With WC, we obtain for tin on a lattice site in epsilon-Fe (1 of 36 replaced) a density of states within about 0.4 eV of the Fermi level of 1.380 states/eV per atom, a spin polarisation near the Fermi level of -45.21 %, a net spin moment of the cell of 89.2 μB and a largest spin moment on one atom of 2.632 μB.